Calculated properties

With GGA-PBEsol, we obtain for intermetallic LaIn2Bi [P4/mmm] a volume of 27 Å³/atom.